bare W(110), Hf(NO3)4 adsorbed on a full inhibitor layer of butanethiol (bound by BuSH → C4H9S* + ½ H2; 6.1 per nm²), 1.48 nm² cell / rev-vdW-DF2//r2SCAN+rVV10 (remark: not checked against measurements; the adsorbed precursor is ionized, so this holds only at about one per cell) / E_ads of the molecule (negative = bound) -0.83 eV
bare Rh(111), bis(ethylcyclopentadienyl)ruthenium adsorbed, 0.99 nm² cell / RPBE//r2SCAN+rVV10 (remark: not checked against measurements; crowded by its periodic images; its electronic state is in doubt; r2SCAN+rVV10's magnetism here may be an artefact; the adsorbed molecule has a nearly broken bond) / E_ads of the molecule (negative = bound) 0.89 eV
Ru(0001), with a quarter layer of O in hcp hollows (2×2), tetrakis(dimethylamido)hafnium adsorbed on a full inhibitor layer of (dimethylamino)trimethylsilane (bound by SiMe3(NMe2) → SiC3H9* + C2H6N*; 1.1 per nm²), 1.76 nm² cell / optB88-vdW//r2SCAN+rVV10 (remark: not checked against measurements) / E_ads of the molecule (negative = bound) -1.18 eV
OH-terminated amorphous HfO2 (6.7 OH nm⁻²), HfCl4 adsorbed on a full inhibitor layer of dichlorodimethylsilane (bound by SiMe2Cl2 + H* → SiC2H6Cl* + HCl; 3.3 per nm²), 1.19 nm² cell / HSE06-D3(BJ)//r2SCAN+rVV10 (remark: not checked against measurements; one patch of a glass that a learned potential made) / E_ads of the molecule (negative = bound) -0.87 eV
bare NiSi(010), in the setting Pnma, whose b is the shortest axis, tetrakis(dimethylamido)hafnium adsorbed on a full inhibitor layer of butanethiol (bound by BuSH → C4H9S* + H*; 4.4 per nm²), 1.13 nm² cell / r2SCAN+rVV10 (remark: not checked against measurements; crowded by its periodic images; the slab has a lower form) / E_ads of the molecule (negative = bound) -0.77 eV
alpha-cristobalite SiO2(101) with 4.9 surface NH2 sites/nm², tetrakis(ethylmethylamido)hafnium adsorbed, 1.63 nm² cell / optB88-vdW//r2SCAN+rVV10 (remark: not checked against measurements; the slab has a lower form; the surface is metastable, as it has a lower form) / E_ads of the molecule (negative = bound) -1.12 eV
hydroxylated (0001) surface of hexagonal La2O3 with 10.0 OH groups per nm², MoCl5 adsorbed on a full inhibitor layer of butanethiol (bound by BuSH + OH* → C4H9S* + H2O; 5.8 per nm²), less one molecule per cell,, 1.20 nm² cell / rev-vdW-DF2//r2SCAN+rVV10 (remark: not checked against measurements; the slab has a lower form; the surface has many forms, and lower ones may exist) / E_ads of the molecule (negative = bound) -0.75 eV
clean (100)-oriented TiC surface, tetrakis(dimethylamido)hafnium adsorbed on a full inhibitor layer of butanethiol (bound by BuSH → C4H9S* + H*; 2.5 per nm²), less one molecule per cell,, 1.21 nm² cell / optB88-vdW//r2SCAN+rVV10 (remark: not checked against measurements; crowded by its periodic images) / E_ads of the molecule (negative = bound) -2.02 eV